First-principles data

We ran r2SCAN on the (110) surface plane of NiRu [P4/mmm, no. 123] (5.4 Å film) (remark: doubtful: it includes the strain energy of another functional's geometry) and found that its surface energy per unit area is 2.8 J/m².
When the (001) surface plane of Au (10.2 Å film) is calculated with optB88-vdW, the surface energy per unit area is 1.1 J/m². In experiments on Au (Fm-3m), the mean surface energy is 1.41 J/m² (at melting point, in vacuum, zero creep).
When the (11-20) surface plane of Y4CdAs4S [R3m, no. 160] (6.8 Å film) is calculated with PET-MAD-S 1.6 (machine-learned potential), the surface energy per unit area is 0.8 J/m².
We ran LDA on the (311) surface plane of Cu (12.8 Å film) and found that its surface energy per unit area is 2.1 J/m². Experimentally, Cu (Fm-3m) has a mean surface energy of 1.65 J/m² (solid-vapour).
We ran vdW-DF-C09 on the (110) surface of rock-salt YN [Fm-3m] (5.2 Å film) (remark: doubtful: it includes the strain energy of another functional's geometry) and found that its surface energy per unit area is 3.0 J/m².
When the (11-20) surface plane of Mo2N [R-3m, no. 166] (5.8 Å film) is calculated with PET-OMat-S (machine-learned potential), the surface energy per unit area is 2.4 J/m².
We ran PBEsol on the (11-20) surface plane of In2NAs [P3m1, no. 156] (7.7 Å film) and found that its surface energy per unit area is 0.3 J/m².
We ran SevenNet-l3i5 (machine-learned potential) on the (100) surface plane of WTiO4 [Pmma, no. 51] (3.9 Å film) and found that its surface energy per unit area is 0.6 J/m².
When the (010) surface plane of Cd2ZnSTe2 [Imm2, no. 44] (8.6 Å film) is calculated with MACE-MPA-0 (machine-learned potential), the surface energy per unit area is 0.2 J/m².
When the (11-20) surface plane of BP [R-3m, no. 166] (4.8 Å film) is calculated with PBE, the surface energy per unit area is 2.0 J/m².
We ran MACE-MPA-0 (machine-learned potential) on the (100) surface plane of Sr2InSbN4 [C2/m, no. 12] (5.8 Å film) and found that its surface energy per unit area is 1.4 J/m².
We ran SevenNet-l3i5 (machine-learned potential) on the (110) surface of PtNiSi2 [P4mm] (9.2 Å film) and found that its surface energy per unit area is 0.8 J/m².
When the (100) surface of Zr2N [P42/mnm] (5.4 Å film) is calculated with PBEsol, the surface energy per unit area is 2.5 J/m².
When the (11-20) surface plane of In2PSb [R3m, no. 160] (8.8 Å film) is calculated with PBE (remark: doubtful: it includes the strain energy of another functional's geometry), the surface energy per unit area is 0.4 J/m².
We ran SevenNet-0+D3(BJ) (machine-learned potential) on the (0001) surface plane of alpha-quartz GeO2 (7.6 Å film) and found that its surface energy per unit area is 1.0 J/m².
When the (110) surface plane of InGa2P3 [Cmc2_1, no. 36] (11.6 Å film) is calculated with PBEsol, the surface energy per unit area is 0.7 J/m².
When the (10-10) surface plane of Ru (7.1 Å film) is calculated with PBEsol (remark: doubtful: it includes the strain energy of another functional's geometry), the surface energy per unit area is 3.3 J/m².
We ran PET-OMAD-S+D3(BJ) (machine-learned potential) on the (11-20) surface plane of wurtzite InAs [P6_3mc, no. 186] (4.4 Å film) and found that its surface energy per unit area is 0.7 J/m². As measured, InAs (F-43m) has a surface energy of 0.43 J/m² (single crystal, (110) face, indentation).
We ran PBEsol on the (010) surface of ZrTiSi4 [Amm2] (7.2 Å film) and found that its surface energy per unit area is 2.1 J/m².
We ran PBE on the (010) surface plane of Cd2Hg3Se2Te3 [Cm, no. 8] (6.9 Å film) and found that its surface energy per unit area is 0.2 J/m².
We ran r2SCAN+SOC on the (11-20) surface plane of SnCdSeTe [R3m, no. 160] (6.5 Å film) (remark: doubtful: it includes the strain energy of another functional's geometry) and found that its surface energy per unit area is 0.2 J/m².
We ran PET-OMat-S (machine-learned potential) on the (100) surface plane of Hg2In [I4/mmm, no. 139] (7.3 Å film) and found that its surface energy per unit area is 0.3 J/m².
When the (110) surface plane of Fe2CoNi2 [I4mm, no. 107] (3.5 Å film) is calculated with PBEsol, the surface energy per unit area is 2.7 J/m².
We ran PET-OMat-S (machine-learned potential) on the (001) surface of ZrTiO4 [P2/c] (7.6 Å film) and found that its surface energy per unit area is 1.0 J/m².